Simulation summary

At the ωB97M-V/SMD//B3LYP-D4 with no outer waters level, the [WO3(C6H5O)(OH)]²⁻ anion in water (distorted trigonal bipyramidal, singlet, ligand bound by 1 phenolic O; ligand, in any protonation state: phenolate) shows a WBO(W–O, ligand phenolic) of 0.34, a min. Wiberg BO for W–O(oxo) of 1.40, a maximum W–O(oxo) Wiberg bond index (WBI) of 1.43 and a W-OH bond order (Wiberg) of 0.64.